When a single Mn adatom at a close-packed step of Cu(100) is calculated with r2SCAN+rVV10 (remark: this method missed its lab check on metal adatoms), the adatom binding energy at the foot of the step, relative to the free atom (negative if bound) is -3.342 eV.
When a single Ru adatom at the triangular-microfacet B-type step edge of Ru(0001), Cu-substituted at every third edge site is calculated with GGA-PBEsol (remark: the same calculation in r2SCAN+rVV10 missed its lab check on metal adatoms; functionals disagree on its spin; the added element's arrangement is assumed), the adatom binding energy at the foot of the step, relative to the free atom (negative if bound) is -6.815 eV.
We ran r2SCAN+rVV10 on a single Ir adatom at an A-type step on Ir(111) with 50% Al in the edge row, at every other site (remark: this method missed its lab check on metal adatoms; the adatom is metastable, as it's lower once it enters or rearranges the surface; the added element's arrangement is assumed) and found that its adatom binding energy at the foot of the step, relative to the free atom (negative if bound) is -7.165 eV.